ordered CaZr<sub>0.5</sub>Ti<sub>0.5</sub>O<sub>3</sub> (P4/mmm); rigid-ion Morse (force field); shear modulus (Hill average): 101.4 GPa; Young's modulus (Hill average): 256.2 GPa; elastic constant C11: 372.3 GPa; elastic constant C12: 80.07 GPa; elastic constant C13: 87.52 GPa; elastic constant C33: 370.3 GPa